Simulation summary

When anatase-phase TiO2 with 1 Ti replaced by Ba and 2 O replaced by F in a cell of 16 formula units (lowest-energy arrangement identified, zero stress, space group P-4m2) is calculated with r²SCAN+rVV10 (remark: not checked against measurements), the mean bond length of Ti is 1.937 Å, the shortest bond of Ti is 1.797 Å, the effective coordination number of Ti is 5.7, the largest displacement of Ti from its ideal site is 0.28 Å, the mean bond length of Ba is 2.522 Å and the shortest bond of Ba is 2.514 Å.
When an unsupported (110) nanosheet of 7 cation layers taken from cubic rock-salt GaN (Fm-3m) (before adsorption) is calculated with r²SCAN+rVV10 (remark: not checked against measurements; it may have no barrier to the lower form; only metastable), the mean cation Bader charge in cation layer 1 (counted from the surface, mean of both faces) is 1.43 e, the mean cation Bader charge in cation layer 2 (counted from the surface, mean of both faces) is 1.71 e, the mean cation Bader charge in cation layer 3 (counted from the surface, mean of both faces) is 1.73 e and the mean cation Bader charge in cation layer 4 (counted from the surface, mean of both faces) is 1.72 e.
We ran HSE06 (relaxed in HSE06) on oxygen vacancy occupied by two hydrogen atoms in low-density amorphous InGaZnO4 (5.53 g/cm³) (Fermi energy set to the CBM, with respect to ½O2 and ½H2) (remark: a learned potential made the glass; not checked against measurements) and found that its standard deviation over sites of the formation energy (charge +2) is 0.42 eV and its standard deviation over sites of the formation energy (charge 0) is 0.43 eV.
When the product complex of the gas-phase ligand exchange Ru(Me-amd)2(CO)2 + Al(CH3)3 → Ru(Me-amd)(CH3)(CO)2 + Al(Me-amd)(CH3)2 (singlet; Me-amd: N,N'-dimethylacetamidinate) is calculated with ωB97M-V//ωB97X-D3(BJ) (remark: not checked against measurements), the enthalpy at 298 K relative to the separated reactants is -191.2 kJ/mol.
We ran ωB97M-V/SMD//B3LYP-D4 with 12 explicit outer waters on the aqueous-phase ligand exchange [Ag(H2O)4]⁺ + C2O4²⁻ → [Ag(C2O4)(H2O)2]⁻ + 2 H2O (ligand, in any protonation state: oxalate) (remark: this method missed its lab check; the method's mean absolute error on like measurements is 1.8 log units) and found that its log10 of the binding constant at 25 °C is -0.8 and its standard Gibbs energy of reaction at 25 °C is 4.3 kJ/mol.
When the hydroxylated (-111) surface of monoclinic HfO2 (2.3 μ1-OH and 2.3 bridging OH per nm²) with 1.5 HCl per nm² adsorbed (lateral cell area of 1.31 nm²) is calculated with r²SCAN+rVV10, the shift of the vacuum level from the unmodified surface (against the potential deep in the slab) is 0.34 eV.
We ran rev-vdW-DF2 on r²SCAN+rVV10 geometries on the reaction Si-C + H2 → Si-H + H-C of one molecule with one Si-C bond in amorphous SiOCN with 11% H (modelled as Si40O40N18C10H14) (at one 1.83 Å bond picked as typical, with the attacked Si bonded to 1 O, 1 N and 2 C, and the leaving C to 4 Si at angles of 105°, 107° and 117° to the bond) (remark: barely checked against measurements; the glass is a bond-switching model; other bonds change too; probably about 0.2 eV too low, to judge by coupled cluster on molecules) and found that its transition-state energy (relative to the free gas and the empty glass) is 3.09 eV and its activation barrier (from the molecule's lowest state beside the bond) is 3.25 eV.
We ran r²SCAN+rVV10 on SiH4 adsorbed on GaAs(100)-(2×2), ending in As-S pairs (adsorbed as the whole molecule, 0.78 per square nanometre) and found that its net Bader charge on the adsorbate is 0.00 e and its vacuum level shift on adsorption is -0.13 eV.
We ran RPBE on r²SCAN geometries on Cu interstitial migration in WSi2 (space group I4/mmm) (remark: not checked against measurements) and found that its migration barrier (within the (001) plane) is 2.94 eV and its upper bound on the migration barrier (in all three dimensions) is 3.66 eV.
When an isolated pair of neutral Cl atoms (lowest electronic state found, relative to the separate atoms) is calculated with scalar-relativistic PBE0 (remark: not checked against measurements), the interaction energy (1 Å apart) is 76.96 eV, the interaction energy (1.1 Å apart) is 46.73 eV, the interaction energy (1.2 Å apart) is 27.52 eV, the interaction energy (1.3 Å apart) is 15.44 eV, the interaction energy (1.4 Å apart) is 7.898 eV and the interaction energy (1.5 Å apart) is 3.237 eV.
When SiCl3N(CH3)2* dissociation to SiCl2N(CH3)2* + Cl* on Si-terminated PtSi(011) (cell axes ordered b < a < c) is calculated with harmonic transition-state theory on RPBE//rev-vdW-DF2 (remark: the reactant is unbound in this method, so this means little), the log10 of the forward rate constant in s⁻¹ (200 °C) is 5.3, the log10 of the forward rate constant in s⁻¹ (300 °C) is 6.5 and the log10 of the forward rate constant in s⁻¹ (400 °C) is 7.5.
When a slab model of the orthorhombic Pca21 ZrO2 (011) surface (free-standing, 8 cation layers) (polar axis [001], coverage of 1 H2O per 38 Å² on each face, with 1 H⁺ per 38 Å² shifted from the positive face to the negative face) is calculated with r²SCAN+rVV10 (remark: not checked against measurements), the surface energy (mean of both faces, relative to the crystal and free H2O at 0 K) is 0.99 J/m², the energy relative to the bulk monoclinic (P21/c) phase and free H2O at 0 K is 326.3 meV per cation and the energy of the crystal that it was cut from relative to the bulk monoclinic (P21/c) phase is 34.8 meV per cation.